According to PBE+U, intermetallic GdAg3Al7 (No. 167) has a net spin moment of 0.65 Bohr magnetons per atom.

According to PBE+D3(BJ), calcium phosphide (Ca2P) (No. 166) has a V/N of 32.7 Å³ per atom.

At the PBEsol+D3(BJ) level, magnesium cadmium zinc oxide (Mg2CdZnO4) (No. 8) shows a theoretical band gap of 1.38 eV.

According to DFT-PBE, TaS (Pnma) has a DOS near E_F (about ±0.4 eV) of 0.571 states/eV per atom.

At the optB88-vdW level, zirconium titanium platinum silicide (Zr2TiPtSi4) (No. 6) (under biaxial strain of -3% in the (001) plane) shows a DOS near E_F (about ±0.2 eV) of 0.485 states/eV per atom.

According to r²SCAN+rVV10, cubic cesium cadmium chloride (No. 221) has a Poisson's ratio (Voigt–Reuss–Hill average) of 0.295, a longitudinal wave velocity of the polycrystalline aggregate of 3.933 km s⁻¹, an isotropic aggregate V_S of 2.120 km s⁻¹ and a Debye temperature from elastic wave velocities of 230.7 K.

At the PET-MAD-S 1.6 (machine-learned potential) level, Nb8AsP7 (No. 5) (under biaxial strain of -0.75% in the (001) plane) shows a V/N of 16.0 Å³ per atom.

At the PET-MAD-S 1.6 (machine-learned potential) level, indium gallium aluminum nitride (In2GaAl2N5) (No. 160) shows a C44 of 68.32 GPa.

At the DFT-PBEsol level, Fe (I4/mmm) (+2.4% biaxial strain in the (001) plane) shows a DOS near E_F (about ±0.4 eV) of 1.492 states/eV per atom, a maximum zone-centre vibrational frequency of the computational cell of 219.0 1/cm, a maximum local spin moment of 1.132 Bohr magnetons, an E(ε) − E(0) of 19.75 meV per atom and an average in-plane stress (tensile positive) of 11.71 GPa. As measured, unstrained Fe (γ (fcc), Fm-3m) has an ordered moment of 0.7 μB (for Fe, approximate, metastable γ-Fe at low temperature).

At the PBE+D3+SOC level, sodium tin nitride (NaSnN) (No. 186) (ε = -3% along [0001], all other strain components zero) shows a theoretical band gap of 1.11 eV.

At the HSE06@PBE level, Al2Ga3BN6 (No. 8) (pressurized to 6 GPa) shows a theoretical band gap of 4.60 eV.

At the MACE-MPA-0 (machine-learned potential) level, Ga4AsN3 (No. 215) shows a V/N of 14.3 Å³ per atom.